Computed values

Ag2Cu4Pd3Sn3 (space group P3m1, trigonal) | DFT-r2SCAN (remark: doubtful: it includes the strain energy of another functional's geometry) | E_form -0.12 eV per atom
TaNb2MoS8 (space group Pmm2, orthorhombic) | TM (remark: doubtful: it includes the strain energy of another functional's geometry) | E_form -1.11 eV per atom
Ni3Sn2Sb (space group Cmcm, orthorhombic) | DFT-HSE06 (remark: doubtful: it includes the strain energy of another functional's geometry) | E_form -0.33 eV per atom
Fe2Cr3Se8 (space group R3m, rhombohedral) | DFT-PBEsol | E_form -0.35 eV per atom
Ge3SSe3Te2 (space group P3m1, trigonal) | TM (remark: doubtful: it includes the strain energy of another functional's geometry) | E_form -0.13 eV per atom
Pb4ZnS4Se (space group R3m, rhombohedral) | MACE-MPA-0 (machine-learned potential) | E_form -0.50 eV per atom
BaGa2In2O7 (space group R32, rhombohedral) | DFT-HSE06 | E_form -1.76 eV per atom
Sc6O3N2 (space group C2/m, monoclinic) | DFT-r2SCAN | E_form -2.60 eV per atom
NbCuAl (space group Imma, orthorhombic) | DFT-r2SCAN | E_form -0.37 eV per atom
Zn4N (space group Pm-3m, cubic) | DFT-r2SCAN | E_form 0.37 eV per atom
GeBiSe (space group C2/m, monoclinic) | rev-vdW-DF2 | E_form -0.05 eV per atom
Na2TiFCl4 (space group P4/mmm, tetragonal) | DFT-PBEsol | E_form -1.99 eV per atom